compound  symmetry  case  theory  remark  result
ordered W1.5Mo0.5CuAl5  No. 123  -0.5% equibiaxial strain in (001)  DFT-r2SCAN  doubtful: the average over energy may be far from the value at the Fermi level itself, and can even change the other way  DOS near EF (about ±0.4 eV) 0.124 states/eV per atom
ordered GaP0.5Sb0.5  No. 156  -  DFT-r2SCAN  -  second-order elastic constant C44 33.46 GPa; Hill-averaged Poisson ratio 0.237; hardness (Vickers, empirical estimate) 6.269 GPa; longitudinal sound velocity vl (polycrystalline) 4.924 km s⁻¹; polycrystalline transverse sound velocity 2.890 km s⁻¹; elastic-constant Debye temperature TD 328.9 K
CO2  No. 62  under 2 GPa  HSE06+D3  -  maximum first-shell bond length around oxygen 1.161 Å; relative volume change -15.45 %
hafnium zirconium iron arsenide Hf4Zr2FeAs2  No. 38  -3% strain along [010], no Poisson relaxation  SOGGA  -  DOS near EF (about ±0.2 eV) 0.880 states/eV per atom; total energy per atom referenced to zero strain 13.47 meV atom⁻¹; uniaxial normal stress (compression negative) -7.842 GPa
B2NSb  -  2D sheet, in-plane εxx = εyy = +2.25%  LAK  -  electron affinity χ 4.22 eV
indium aluminum antimonide In4Al3Sb7  No. 160  +3% equibiaxial strain in (0001)  DFT-PBEsol  doubtful: the gap is so narrow that the bands may be crossed or inverted  calculated lowest direct bandgap 0.100 eV
ordered CsAl0.5Ga0.5C2O6  No. 2  -  DFT-PBEsol  -  volume per atom 13.3 Å^3/atom
C4H7I2NTe2  No. 9  -  DFT-PBEsol  -  volume per atom 16.6 Å^3/atom